DFT results

HSE06 on r2SCAN geometries predicts that a Ga atom (neighbours O at 1.80, 1.83, 1.83 and 1.89 Å; nearest metal Zn at 2.90 Å; 4.4 Å from the defect) at an O vacancy holding two H (charge +1; as H2; the missing O was bonded to 1 In, 1 Ga and 1 Zn; nearest metals In at 2.1 Å, Zn at 2.4 Å, Zn at 2.9 Å, Ga at 3.0 Å and Ga at 3.2 Å) in amorphous InGaZnO4 (cooled at 3 K/ps) (remark: not checked against measurements; a learned potential made the glass; it may ionize in a larger cell; this method's Ga and In couplings were 30 to 70% too small in two measured radicals; the isotropic part lacks core polarization; this form is never the stable one in HSE06) has a ⁶⁹Ga isotropic hyperfine coupling constant of 115 MHz, a smallest-magnitude ⁶⁹Ga A-tensor principal value of 111 MHz, a principal value of A(⁶⁹Ga) with the second-largest magnitude of 111 MHz and a largest-magnitude principal value of the ⁶⁹Ga hyperfine tensor of 124 MHz. r2SCAN predicts that a Ga atom (neighbours O at 1.88, 1.90, 1.90 and 1.99 Å; nearest metal Ga at 2.76 Å; 2.0 Å from the defect) at an O vacancy (charge +1; the missing O was bonded to 3 Ga; nearest metals Ga at 1.7 Å, Ga at 2.0 Å, Ga at 2.8 Å, Ga at 3.1 Å and Ga at 3.4 Å) in Ga2O3 in the amorphous phase (remark: not checked against measurements; a learned potential made the glass; it may ionize in a larger cell; this method's Ga and In couplings were 30 to 70% too small in two measured radicals; the isotropic part lacks core polarization; this form is never the stable one in HSE06) has a ⁶⁹Ga isotropic hyperfine coupling constant of 1137 MHz, a smallest-magnitude ⁶⁹Ga A-tensor principal value of 1107 MHz, a principal value of A(⁶⁹Ga) with the second-largest magnitude of 1111 MHz and a largest-magnitude principal value of the ⁶⁹Ga hyperfine tensor of 1194 MHz.